DFT results

| Formula | Symmetry | Theory | Calculated band gap [eV] |
|---|---|---|---|
| orthorhombic Rb3AuI2 | Immm | HSE03 | 3.7 |